Formula & Space group & System & Functional & Result & experimental value \\
\hline
GaAlTeS & P3m1 & Bi substituting for Te, 1 in 9 & r²SCAN+D3(BJ) & lattice constant a 3.816 Å; lattice constant c 8.263 Å; mean distance from the doped site to its 3 nearest neighbours 2.696 Å; change in volume per atom 0.072 % & - \\
orthorhombic B$_4$P$_3$As & Amm2, #38 & - & DFT (r2SCAN) & lattice constant a 3.250 Å; lattice constant b 6.500 Å; lattice constant c 9.194 Å & - \\
rhombohedral Sn$_3$Cu$_2$Au & R-3, #148 & - & DFT (r2SCAN) & lattice constant a 7.307 Å; lattice constant c 15.59 Å; density 9.399 g/cm³; mean distance to the nearest neighbour 2.612 Å; shortest distance between two atoms 2.544 Å & - \\
tetragonal Ni$_6$TiGe & P4/mmm, #123 & - & DFT (r2SCAN) & lattice constant a 3.560 Å; lattice constant c 7.071 Å & - \\
D03 Fe3Ga & Fm-3m & Sn substituting for Fe (next to 4 Fe and 4 Ga), 1 in 24 & DFT (r2SCAN) & lattice constant a 5.849 Å; mean distance from the doped site to its 8 nearest neighbours 2.670 Å; change in volume per atom 2.864 % & - \\
orthorhombic IrZrAs & Imm2, #44 & - & DFT (r2SCAN) & lattice constant a 4.143 Å; lattice constant b 6.955 Å; lattice constant c 7.250 Å; density 11.39 g/cm³; mean distance to the nearest neighbour 2.569 Å; shortest distance between two atoms 2.425 Å & - \\
tetragonal CoRhSr$_2$Si$_2$ & P-4m2, #115 & lead replacing silicon, doped with 12.5% lead & DFT (r2SCAN) & lattice constant a 4.042 Å; lattice constant c 8.920 Å; mean distance from the doped site to its 4 nearest neighbours 2.670 Å; change in volume per atom 1.219 % & - \\
RhPdBi4 & P4/mmm & - & DFT (r2SCAN) & lattice constant a 4.758 Å; lattice constant c 6.780 Å & - \\
tetragonal Sn$_6$Ru$_4$Y & I-42m, #121 & - & DFT (r2SCAN) & lattice constant a 6.866 Å; lattice constant c 9.801 Å; density 8.665 g/cm³; mean distance to the nearest neighbour 2.654 Å; shortest distance between two atoms 2.581 Å & a = 6.84, c = 9.786 Å \\
tetragonal CoZr$_2$ & I4/mcm, #140 & scandium replacing zirconium, site fraction 1/16 & DFT (r2SCAN) & lattice constant a 6.291 Å; lattice constant c 5.577 Å; mean distance from the doped site to its 15 nearest neighbours 3.170 Å; change in volume per atom 0.065 % & - \\
LaScGa6 & P4/mmm & Hg substituting for Ga (next to 8 Ga and 4 La), 1 in 24 & DFT (r2SCAN) & lattice constant a 4.315 Å; lattice constant c 8.484 Å; mean distance from the doped site to its 12 nearest neighbours 3.188 Å; change in volume per atom 1.210 % & - \\
tetragonal NbCoGe$_2$ & P4/nmm, #129 & - & DFT (r2SCAN) & lattice constant a 3.685 Å; lattice constant c 8.654 Å; density 8.397 g/cm³; mean distance to the nearest neighbour 2.500 Å; shortest distance between two atoms 2.330 Å & - \\
monoclinic Cu$_2$PdSc$_8$ & C2/m, #12 & - & DFT (r2SCAN) & lattice constant a 16.01 Å; lattice constant b 4.736 Å; lattice constant c 6.320 Å; β of the conventional cell 109.2 ° & - \\
monoclinic ZnHgSSe & Pm, #6 & - & DFT (r2SCAN) & lattice constant a 7.064 Å; lattice constant b 4.063 Å; lattice constant c 10.12 Å & - \\
tetragonal AlAu$_{14}$Mg & P4/mmm, #123 & copper replacing gold (site 4 of 5), site fraction 1/28 & DFT (r2SCAN) & lattice constant a 5.825 Å; lattice constant c 8.055 Å; mean distance from the doped site to its 12 nearest neighbours 2.807 Å; change in volume per atom -0.993 % & - \\
Ag2CuAl4 & Imm2 & - & DFT (r2SCAN) & lattice constant a 2.815 Å; lattice constant b 3.863 Å; lattice constant c 19.96 Å & - \\
Ti8Al2C3N3 & P-3m1 & Ga substituting for Al, 25% Ga & DFT (r2SCAN) & lattice constant a 3.034 Å; lattice constant c 23.34 Å; mean distance from the doped site to its 12 nearest neighbours 2.917 Å; change in volume per atom -0.222 % & - \\
Cu3Sn & P63/mmc & Pd substituting for Sn, 1 in 6 & DFT (r2SCAN) & lattice constant a 5.433 Å; lattice constant c 4.297 Å; mean distance from the doped site to its 12 nearest neighbours 2.668 Å; change in volume per atom -2.183 % & - \\
trigonal TiWSi$_3$C$_5$ & P3m1, #156 & - & DFT (r2SCAN) & lattice constant a 3.129 Å; lattice constant c 13.47 Å & - \\
tetragonal AgAu$_2$ & I4$_1$/amd, #141 & - & DFT (r2SCAN) & lattice constant a 4.148 Å; lattice constant c 24.30 Å & - \\
ZnSiO$_3$ ilmenite & - & arsenic replacing silicon, site fraction 1/8 & DFT (r2SCAN) & lattice constant a 4.809 Å; lattice constant c 13.82 Å; mean distance from the doped site to its 6 nearest neighbours 1.970 Å; change in volume per atom 2.555 % & - \\
chalcopyrite AgInSe2 & I-42d & Ga substituting for In, 1 in 10 & DFT (r2SCAN) & lattice constant a 6.136 Å; lattice constant c 11.79 Å; mean distance from the doped site to its 4 nearest neighbours 2.432 Å; change in volume per atom -1.202 % & - \\
Mo$_3$W$_2$S$_2$Se$_8$ & - & vanadium replacing molybdenum (site 3 of 3) in a sheet, site fraction 1/6 & DFT (PBEsol) & lattice constant a 3.243 Å; lattice constant b 28.04 Å; height between the outermost atoms 3.547 Å; mean distance from the doped site to its 6 nearest neighbours 2.446 Å; change in area per atom -0.053 % & - \\
La4Ge2As & I-42d & Ga substituting for Ge, 1 in 8 & DFT (r2SCAN) & lattice constant a 9.357 Å; lattice constant c 9.321 Å; mean distance from the doped site to its 8 nearest neighbours 3.252 Å; change in volume per atom 0.259 % & - \\